Calculated properties

compound & case & method & remark & C_Q (e²qQ/h) of ⁷¹Ga [MHz] \\
\hline
amorphous InGaZnO4 of low density (5.24 g/cm³) & Ga atom (bonded to 4 O at 1.76 to 2.08 Å), defect-free, quenched sample 3 & r2SCAN with semicore states & such values missed their lab check; a learned potential made the glass & 40.3 \\